[r²SCAN+D3(BJ)] AuIn4Sb2As3 (Imm2): D(E) averaged from about 0.4 eV below to about 0.4 eV above EF = 0.401 states/eV per atom
[HSE06] HfTaAl (Ima2): ΔEf = -0.3 eV per atom
[GGA-PBEsol] Ni4Pd3Cu (R-3m): K0 = 206 GPa
[HSE06] PdRuYLa (F-43m): computed bandgap = 0.0 eV